First-principles data

* Hg4SSeTe2 (I-42m), +2.4% uniaxial strain along [110]: Stillinger-Weber (force field) lowest Γ-point phonon frequency excluding acoustic modes (imaginary reported as negative) 58.95 cm^-1